Formula & Space group & Theory & ΔH_mix relative to CuSn2 (Fm-3m) and CuPb2 (Fm-3m) [meV/atom] \\
\hline
Pb7SnCu4 & P-43m, #215 & HISS & 3.869 \\